Q: What does GGA-PBE give for cuprite-type argentous oxide (Pn-3m, No. 224)?
A: The bulk elastic modulus is 74 GPa.

Q: What does PBEsol+D3 give for BaZnNF (P4/nmm)?
A: The direction-averaged hole mass mh (harmonic mean) is 0.818 m₀.

Q: What does PET-OMat-S (machine-learned potential) give for the silver vanadium telluride AgVTe₂ (R-3m, No. 166) (remark: not the ground state)?
A: The min. optical phonon freq. at Γ (imag. as negative) is 48.92 cm-1.

Task: estimate the GGA-PBE result for Cu₃PAs (P-6m2, No. 187) (external pressure of 4 GPa).
Answer: DOS within ~0.2 eV of EF 0.732 states/eV per atom

Q: What does GGA-PBEsol give for MgCuPCl (Pmm2) (-0.75% uniaxial strain along [100])?
A: The DOS within ~0.2 eV of EF is 0.251 states/eV per atom and the mean magnitude of the group velocity on the Fermi surface is 4.790 10⁵ m/s.

Task: estimate the MACE-MPA-0 (machine-learned potential) result for 19H-carborundum ([0001] axis strained uniaxially by +3%).
Answer: strain energy 14.88 meV per atom and uniaxial stress σ (positive in tension) 14.72 GPa

Task: estimate the GGA-PBE result for ordered Zr₀.₅Ti₀.₅ (Pm-3m, No. 221).
Answer: average volume per atom 19.9 A^3/atom

Q: What does GGA-PBEsol give for La2AlAs3 (P-6m2) (at 1.5 GPa)?
A: The cell length a is 4.046 Å, the unit-cell parameter c is 10.52 Å, the density is 5.896 g/cm³, the average nearest-neighbour interatomic distance is 2.882 Å, the shortest La–X distance (X in the first shell) is 2.992 Å and the distance from lanthanum to the furthest atom in its first coordination sphere is 3.342 Å.